Calculated properties

Calculations on an Ir atom dissolved interstitially in amorphous Ga2O3 (q = 0, average of the lowest-energy sites of the cells) with DFT (r2SCAN) (remark: this method missed its lab check; a learned potential made the glass; charge or spin leaves the guest in some cells) yield a minimum interatomic distance to Ir of 1.94 Å.
Calculations on a single Ir impurity atom in densified SiO2 glass (q = +2, average of the lowest-energy sites of the cells) with DFT (r2SCAN) (remark: this method missed its lab check; the glass is a bond-switching model) yield a minimum interatomic distance to Ir of 2.08 Å.
With DFT (r2SCAN), we obtain for an interstitial Ir atom in low-density a-SiO2 (q = +1, average of the lowest-energy sites of the cells) (remark: this method missed its lab check; the glass is a bond-switching model) a minimum interatomic distance to Ir of 1.96 Å.
Calculations on Ir on Si's site at the 30° Shockley partial in Si in Fd-3m (Burgers vector 1/6⟨112⟩, line along ⟨110⟩, glide plane (111), core structure: glide set, with its core atoms paired along the line, one defect per 15.4 Å of line) with DFT (r2SCAN) yield a dNN(Ir) at the dislocation core, q = -1 of 2.28 Å, a q_Löwdin(Ir) at the dislocation core, defect charge q = -1 of 0.16 e, a distance of the lowest-energy site from the dislocation core centre, charge state -1 of 0.7 Å and a ΔV/V (Voronoi) of its most favorable site in the clean core (q = -1) of 1.9 %.